Computed values

formula  symmetry  method  orientationally averaged effective hole mass (harmonic average) [m_0]
Ga5Al3N8  P3m1, No. 156  r²SCAN  0.809